formula	symmetry	method	E_form [eV atom⁻¹]
Zn4SeSPo2	I-4	PET-MAD-S 1.6+D3(BJ) (machine-learned potential)	-0.57
pentalithium aluminate	P2/m	MS-PBEl	-2.10